crystal	space group	theory	result
Ti2NiB3	Pmmm	the RPA on formation and cohesion (on r2SCAN's orbitals)	cohesive energy by the RPA 5.91 eV per atom
Rb2(NH2)Cl	Cmcm	r2SCAN+rVV10	calculated band gap 3.24 eV